First-principles data

[PBEsol on r²SCAN+rVV10 geometries] isolated slab with 6 metal-atom layers built from bulk P21/c Hf0.5Zr0.5O2 in the (111) orientation, Hf/Zr alternate-plane ordering, clean, 2 Gd-for-Hf substitution and 1 V_O per 49 Å² surface unit cell, dopants in the subsurface cation plane (second from the surface) (remark: not checked against measurements): E_sol (from bixbyite Gd2O3, releasing m-HfO2) = 0.048 eV per Gd, Δ(E_vac,near − E_vac,far) on doping (faces near to and far from the dopants) = -0.72 eV
[r²SCAN on r²SCAN+rVV10 geometries] Pca2_1 HfO2 (111) slab in vacuum (6 cation layers), polar axis c, 1 × (OH⁻ on +P face, H⁺ on −P face) per 45 Å² cell, 2 Gd on Hf sites and 1 O vacancy per cell, dopants in the outermost cation plane on the negative side (remark: not checked against measurements; includes a lasting rearrangement of the host): E_sol (from bixbyite Gd2O3, releasing m-HfO2) = -0.517 eV per Gd
[r²SCAN on r²SCAN+rVV10 geometries] freestanding (110)-oriented rutile TiO2 (P42/mnm) film 6 cation layers thick, Gd-doped on Ti sites in a 2×1 cell, 2 Gd and 1 O vacancy per 38 Å² cell, bare, dopants in the outermost cation layer (remark: not checked against measurements; includes a lasting rearrangement of the host): solution energy (taking up bixbyite Gd2O3 and giving off rutile TiO2) = 0.338 eV per Gd, Δ(E_vac,near − E_vac,far) on doping (faces near to and far from the dopants) = -0.49 eV